{"formula": "Ru2CuAl3", "sg": "P4/mmm", "xc": "PET-MAD-S 1.6 (machine-learned potential)", "compression modulus [GPa]": 168}
{"formula": "Zr3FeAl3Si2", "sg": "P-62m", "xc": "PBEsol", "compression modulus [GPa]": 140}
{"formula": "Al3AsSb2", "sg": "P6_3mc", "xc": "LDA", "compression modulus [GPa]": 61}
{"formula": "barium zincate", "sg": "P3_121", "xc": "PET-OMat-S+D3(BJ) (machine-learned potential)", "compression modulus [GPa]": 87}
{"formula": "YMo3WCu3O12", "sg": "R-3", "xc": "MACE-MPA-0 (machine-learned potential)", "compression modulus [GPa]": 207}
{"formula": "MgSc5Ir4", "sg": "P4/mmm", "xc": "PET-MAD-S 1.6 (machine-learned potential)", "compression modulus [GPa]": 87}
{"formula": "Mg4Se2I3Br", "sg": "Cm", "xc": "r2SCAN+D3(BJ)", "compression modulus [GPa]": 25}
{"formula": "Zr3NbTi2Ge4", "sg": "Amm2", "xc": "SevenNet-0 (machine-learned potential)", "compression modulus [GPa]": 132}
{"formula": "Na2SiN2", "sg": "C2/m", "xc": "PBEsol", "compression modulus [GPa]": 42}
{"formula": "InGaBi2", "sg": "I-42d", "xc": "PET-MAD-S 1.6 (machine-learned potential)", "compression modulus [GPa]": 36}
{"formula": "Hf3Ti3CoSb2", "sg": "P-62m", "xc": "PBEsol", "compression modulus [GPa]": 132}
{"formula": "Ca4Ga2N", "sg": "I4_1/amd", "xc": "PBEsol", "compression modulus [GPa]": 49}
{"formula": "Ta2Ni3Al", "sg": "P6_3/mmc", "xc": "PBEsol", "compression modulus [GPa]": 220}
{"formula": "LiMgLa2Au4Zn4", "sg": "C2/m", "xc": "r²SCAN", "compression modulus [GPa]": 81}
{"formula": "TiSn2S4Te2", "sg": "Cm", "xc": "r2SCAN+D3(BJ)", "compression modulus [GPa]": 26}
{"formula": "Pd4Pt4Zn3", "sg": "Cm", "xc": "PET-OMAD-S (machine-learned potential)", "compression modulus [GPa]": 194}
{"formula": "Cu2CdGeSTe3", "sg": "Cm", "xc": "PET-MAD-S 1.6 (machine-learned potential)", "compression modulus [GPa]": 54}
{"formula": "Mg2BeCd3Te6", "sg": "P3m1", "xc": "PET-OMat-S (machine-learned potential)", "compression modulus [GPa]": 37}
{"formula": "Mg4Au3Bi", "sg": "R-3m", "xc": "PBEsol", "compression modulus [GPa]": 64}
{"formula": "Ta", "sg": "Im-3m", "measured": "bulk modulus 196.3 GPa (bcc, polycrystal, 298 K)", "xc": "PET-MAD-S 1.6 (machine-learned potential)", "compression modulus [GPa]": 136}
{"formula": "In3GaAl2N3AsP2", "sg": "P1", "xc": "PET-OMat-S (machine-learned potential)", "compression modulus [GPa]": 85}
{"formula": "Mg6NiO8", "sg": "Fm-3m", "xc": "PBEsol", "compression modulus [GPa]": 147}
{"formula": "YNi2Ga", "sg": "P63/mmc", "xc": "PBEsol", "compression modulus [GPa]": 104}
{"formula": "MgAg2TeSe4", "sg": "Imma", "xc": "PET-OMat-S (machine-learned potential)", "compression modulus [GPa]": 60}
{"formula": "CrRuIrGa", "sg": "F-43m", "xc": "PBEsol", "remark": "not the ground state", "compression modulus [GPa]": 260}
{"formula": "Zn2Hg3Se2Te3", "sg": "Cm", "xc": "MACE-MPA-0 (machine-learned potential)", "compression modulus [GPa]": 39}
{"formula": "Pt7Cu2", "sg": "P-31m", "xc": "r²SCAN", "compression modulus [GPa]": 248}
{"formula": "Cr3MoFe16Rh4", "sg": "P-43m", "xc": "MACE-MPA-0 (machine-learned potential)", "compression modulus [GPa]": 185}
{"formula": "RuRh2Ga3", "sg": "P4/mmm", "xc": "PET-MAD-S 1.6 (machine-learned potential)", "compression modulus [GPa]": 185}
{"formula": "FePdNi4", "sg": "C2/m", "xc": "PBEsol", "compression modulus [GPa]": 219}
{"formula": "FeCo6Ni2", "sg": "C2/m", "xc": "EAM (force field)", "compression modulus [GPa]": 172}
{"formula": "TiNi4", "sg": "I4/m", "xc": "HSE06", "compression modulus [GPa]": 204}